Simulation summary

DFT (r2SCAN) run on In3Se(10-10) surface (space group No. 166), 6.8-Å-thick slab finished: γ_surf = 0.32 J/m²
hybrid DFT (HSE06) run on W5Mo3(110) surface (space group No. 123), 6.7-Å-thick slab (remark: doubtful: it includes the strain energy of another functional's geometry) finished: γ_surf = 3.68 J/m²
hybrid DFT (HSE06) run on Pt2Ni(100) surface (space group No. 139), 6.8-Å-thick slab (remark: doubtful: it includes the strain energy of another functional's geometry) finished: γ_surf = 1.90 J/m²
DFT (r2SCAN) run on CaPt2(10-10) surface (space group No. 194), 4.6-Å-thick slab finished: γ_surf = 1.39 J/m²
SevenNet-l3i5 (machine-learned potential) run on Rb2AcOsO6 (space group Fm-3m), (110) surface, 9.2 Å film finished: γ_surf = 0.72 J/m²
PET-MAD-S 1.6 (machine-learned potential) run on YAgSSe(001) surface (space group No. 4), 13.0-Å-thick slab finished: γ_surf = 0.59 J/m²
hybrid DFT (HSE06) run on BaAl2Ge2(100) surface (space group No. 139), 8.5-Å-thick slab (remark: doubtful: it includes the strain energy of another functional's geometry) finished: γ_surf = 0.79 J/m²
DFT (r2SCAN) run on LaFe2C2(010) surface (space group No. 70), 8.5-Å-thick slab finished: γ_surf = 1.39 J/m²
hybrid DFT (HSE06) run on Ta8Ag(100) surface (space group No. 139), 9.6-Å-thick slab (remark: doubtful: it includes the strain energy of another functional's geometry) finished: γ_surf = 3.27 J/m²
PET-OMAD-S (machine-learned potential) run on Rh4Al (space group I4/m), (110) surface, 4.2 Å film finished: γ_surf = 2.71 J/m²
SG4 run on HfAg3(100) surface (space group No. 129), 6.4-Å-thick slab (remark: doubtful: it includes the strain energy of another functional's geometry) finished: γ_surf = 1.55 J/m²
DFT (PBEsol) run on Ti5As2S (space group Pbam), (100) surface, 10.2 Å film finished: γ_surf = 2.06 J/m²
r2SCAN+rVV10 run on V4Al5(001) surface (space group No. 139), 7.1-Å-thick slab finished: γ_surf = 2.07 J/m²
HISS run on ScInN2(010) surface (space group No. 26), 18.3-Å-thick slab (remark: doubtful: it includes the strain energy of another functional's geometry) finished: γ_surf = 1.50 J/m²
DFT (r2SCAN) run on Ni6ZnGa8 (space group R-3), (10-11) surface, 11.1 Å film finished: γ_surf = 1.74 J/m²
hybrid DFT (HSE06) run on Pd4Au5(110) surface (space group No. 139), 12.0-Å-thick slab (remark: doubtful: it includes the strain energy of another functional's geometry) finished: γ_surf = 1.18 J/m²
PET-OMAD-S (machine-learned potential) run on AgCu3(110) surface (space group No. 123), 7.6-Å-thick slab finished: γ_surf = 1.53 J/m²
DFT (r2SCAN) run on CoSe2 (space group Fd-3m), (001) surface, 4.8 Å film (remark: doubtful: it includes the strain energy of another functional's geometry) finished: γ_surf = 0.46 J/m²
DFT (PBEsol) run on Ga3AlAs2Sb2 (space group Cm), (010) surface, 8.4 Å film finished: γ_surf = 0.56 J/m²
MACE-MPA-0+D3(BJ) (machine-learned potential) run on BaGaGeH(11-20) surface (space group No. 156), 8.6-Å-thick slab finished: γ_surf = 0.86 J/m²
hybrid DFT (HSE06) run on Ti7Ni6(10-11) surface (space group No. 166), 8.2-Å-thick slab (remark: doubtful: it includes the strain energy of another functional's geometry) finished: γ_surf = 2.35 J/m²
MACE-MPA-0 (machine-learned potential) run on MgCd3S2Se2 (space group R3m), (11-20) surface, 4.2 Å film finished: γ_surf = 0.26 J/m²
DFT (r2SCAN) run on L12 ZrAl3(111) surface, 9.4-Å-thick slab finished: γ_surf = 1.15 J/m²
HISS+SOC run on AuCuGa2O4 (space group P-6m2), (11-20) surface, 4.5 Å film (remark: doubtful: it includes the strain energy of another functional's geometry) finished: γ_surf = 1.10 J/m²